Simulation summary

PBE gives rhombohedral Cs2PtCl3I3 in No. 160 an energy of formation of -1.1 eV/atom.
HSE06 gives a sheet of BiSbS2I2 in Pmn21 (1 layer) an ionization energy of 6.2 eV.
PBEsol predicts that Mn(Cu) in γ-copper monobromide in No. 216 (1 in every 16 substituted) has a lattice constant a of 5.640 Å, a mean distance from the doped site to its 4 nearest neighbours of 2.514 Å and a change in volume per atom of 1.678 %.
HSE06 predicts that a free-standing 2D crystal of monoclinic BiSbTe3 in No. 10 (2 layers thick) has an ionization energy of 5.0 eV.
LDA gives cubic Li2AuCd in No. 225 a density of states within about 0.4 eV of the Fermi level of 0.295 states/eV per atom.
optB88-vdW predicts that a slab model of the (001) surface of nickel monosilicide (~11 Å thick, outermost Ni replaced by Pd) has a density of states within about 0.2 eV of the Fermi level of 0.339 states/eV per atom.
PBE0+D3(BJ)-ATM predicts that the (010) surface plane of monoclinic NbVO5 in No. 8 (film thickness 3.7 Å) has a calculated band gap of 4.6 eV.
r2SCAN+rVV10 gives Va(As)^{0} in orthorhombic Al3PAs2 in No. 44 (30-atom simulation cell) a net spin moment of the cell of 1 μB and a largest spin moment on one atom of 0.068 μB.
r2SCAN predicts that Mg(Ti)^{0} in normal spinel dimagnesium titanate in No. 227 (28-atom simulation cell) has a net spin moment of the cell of 2 μB and a largest spin moment on one atom of 0.391 μB.
PBE+D3(BJ) gives monoclinic Ga8Se7S in No. 8 a lattice constant a of 13.02 Å, a lattice constant b of 7.517 Å, a lattice constant c of 8.203 Å, a density of 4.901 g/cm³, a mean distance to the nearest neighbour of 2.444 Å and a β of the conventional cell of 105.3 °.
r2SCAN gives the (001) surface plane of diamond-cubic germanium (slab thickness 4.3 Å, H-passivated) an electron affinity of 3.0 eV.
AM05 gives the (11-20) surface of Si3CGe2 in P3m1 (5.5 Å film) (remark: doubtful: it includes the strain energy of another functional's geometry) a surface energy of 0.8 J/m2.
r2SCAN predicts that the (010) surface plane of orthorhombic HfTi3N2 in No. 38 (film thickness 3.5 Å) has a density of states within about 0.2 eV of the Fermi level of 0.830 states/eV per atom.
r2SCAN predicts that Va(Ta)^{0} (site 3 of 4) in orthorhombic Ta3CN2 in No. 25 (24-atom simulation cell) has a density of states within about 0.4 eV of the Fermi level of 0.300 states/eV per atom.
HSE06 gives a free-standing 2D crystal of orthorhombic antimony(III) selenide in No. 62 (1-layer-thick film) a calculated band gap of 1.3 eV. As measured, bulk Sb2Se3 (orthorhombic, Pnma) has a band gap of 1.2 eV.
PBE+D3(BJ) predicts that a sheet of InGaS2 in R3m (1 layer) (remark: doubtful) has an electron affinity of 4.2 eV.